Simulation summary

Within PET-OMat-S+D3(BJ) (machine-learned potential), MnBi2Se2Te2 in R3m, #160 is found to have a V/N of 28.2 A^3/atom.

Within DFT-PBEsol, a two-dimensional (2D) nanosheet of Sn3GeTe2S2Se4 (remark: doubtful) is found to have a WF of 5.12 eV.

Within SevenNet-0 (machine-learned potential), ferroelectric lithium tantalate (11-20) (5.1 Å thick film) is found to have a surface energy γ of 0.94 J m-2.

Within r²SCANh, Sb substituting for S in S in P3121 (1 in 27) is found to have a calculated HOMO-LUMO gap of 1.883 eV, a total spin moment ms of the cell of 1 Bohr magnetons and a maximum atom-resolved spin moment of 0.354 Bohr magnetons.

A two-dimensional (2D) nanosheet of InAsS4 in P2/m, #10 (layer number N = 1) was studied in PBE+D3(BJ), where its cleavage energy Ecl equals 0.38 J m-2.

Within PBE+D3(BJ), a Cl-for-S substitution (site 3 of 3) in ordered MgS0.75Te0.25 in P3m1, #156 (dopant: Cl, 16.7%) is found to have a calculated HOMO-LUMO gap of 0.000 eV.

A two-dimensional (2D) nanosheet of 4H-cadmium iodide (3-layer stack) was studied in DFT (LDA), where its conduction band minimum below the vacuum level equals 4.20 eV.

ordered Zr0.5Ti0.5O2 in I4_1/amd, #141 was studied in DFT-PBE, where its lattice parameter a equals 6.848 Å, its c equals 6.428 Å, its ρ equals 4.474 g cm⁻³, its average nearest-neighbour interatomic distance equals 1.864 Å and its average distance from Zr to its 8 nearest neighbors equals 2.259 Å. In experiments on Zr0.5Ti0.5O2 (orthorhombic, Pbcn), the density is 5.15 g/cm³ (theoretical density from unit cell).

Within DFT-PBEsol, K2AuAs (potassium gold arsenide) in Cmcm, #63 is found to have a formation enthalpy of -0.48 eV per atom.

ordered Sn0.5Ge0.5 (110) in F-43m, #216 (H-terminated 6.5 Å slab) was studied in DFT-PBEsol, where its calculated Eg equals 0.91 eV.

Within PET-OMat-S (machine-learned potential), a (11-20)-oriented surface of InGaAlAs3 (indium gallium aluminum arsenide) in P3m1, #156 (8.2 Å thick film) is found to have a surface energy γ of 0.52 J m-2.

A (11-20)-oriented surface of CuCrS2 (copper chromium disulfide) in R3m, #160 (6.9 Å thick film) was studied in WC (remark: doubtful: it includes the strain energy of another functional's geometry), where its surface energy γ equals 0.75 J m-2.

Within DFT-PBE, an Y-for-Ca substitution (next to 4 Pb and 8 Sn) in Ca2Pb3Sn3 intermetallic in P-4m2, #115 (dopant: Y, 12.5%) (remark: doubtful) is found to have a DOS near EF (about ±0.4 eV) of 0.458 states/eV per atom.

Within DFT (r2SCAN), a (101)-oriented surface of La2Ni2In intermetallic in P4/mbm, #127 (6.9 Å thick film) (remark: doubtful: it includes the strain energy of another functional's geometry) is found to have a surface energy γ of 1.10 J m-2.

Within MACE-MPA-0 (machine-learned potential), RuCoNi intermetallic in P2_1/m, #11 (remark: without LO-TO splitting) is found to have a top zone-centre optical mode of 207 cm^-1.

ordered Ta0.5Nb0.5Ga3 (010) in C2/m, #12 (7.7 Å thick film) was studied in DFT-PBE, where its DOS near EF (about ±0.2 eV) equals 0.536 states/eV per atom.

Within DFT (LDA), TiGeSi in F222 is found to have a DOS near EF (about ±0.4 eV) of 0.361 states/eV per atom.

Within DFT-PBEsol, In2Ga2AlAs5 in Imm2 (remark: without LO-TO splitting) is found to have a top zone-centre optical mode of 359 cm^-1.

Within DFT-PBEsol, C40 niobium disilicide (0001) (8.8 Å thick film) is found to have a DOS near EF (about ±0.2 eV) of 0.762 states/eV per atom.

Within DFT-PBE, WTiO4 in P2/c is found to have a calculated Eg of 0.00 eV.

The (0001) surface of β-Ge3N4 in P63/m (6.2 Å film) was studied in DFT-PBE, where its average nearest-neighbour interatomic distance equals 1.796 Å, its geometric slab thickness excluding atomic radii equals 5.287 Å and its minimum interatomic distance equals 1.743 Å.

Pt3NiSi4 in Pmc21 was studied in revPBE (remark: doubtful: it includes the strain energy of another functional's geometry), where its formation enthalpy equals -0.60 eV per atom.

rock salt strontium oxide (001) in Fm-3m, #225 (13.0 Å thick film) was studied in hybrid DFT (HSE06), where its ionization energy equals 4.55 eV.

Within revTPSS, PbGeSSe (100) in Pmn2_1, #31 (6.1 Å thick film) is found to have a conduction band minimum below the vacuum level of 3.96 eV.

HfTiN (hafnium titanium nitride) in Cmmm, #65 was studied in PET-OMat-S (machine-learned potential), where its V/N equals 13.9 A^3/atom.

ordered NiGe0.5Si0.5 (010) in Pmn2_1, #31 (10.7 Å thick film) was studied in optB88-vdW, where its calculated Eg equals 0.00 eV.

chalcopyrite silver gallium selenide (110) (8.6 Å thick film) was studied in PBEsol+D3(BJ), where its conduction band minimum below the vacuum level equals 4.43 eV.

Within HSEsol, a two-dimensional (2D) nanosheet of MoSeTe in Pmn2_1, #31 (4-layer stack) (remark: doubtful: the step to a band edge, which was taken from another method's bands, may not hold here) is found to have a calculated minimum direct band gap of 0.406 eV.

Within DFT-PBE, a (010)-oriented surface of Ca2ZnSn intermetallic in Amm2, #38 (4.4 Å thick film) is found to have a WF of 2.35 eV.

Within LAK, La2Ni4Si3Ge in Amm2, #38 (remark: doubtful: it includes the strain energy of another functional's geometry) is found to have an alloy formation enthalpy from the I4/mmm parent compounds LaNi2Ge2 and LaNi2Si2 of -1.402 meV per atom.

MoNbS2Se2 in P-6m2, #187 was studied in DFT-PBE, where its DOS near EF (about ±0.4 eV) equals 0.390 states/eV per atom.

AgCuAl2 intermetallic in P-6m2, #187 was studied in DFT-PBEsol, where its elastic Debye temperature θD equals 351.6 K.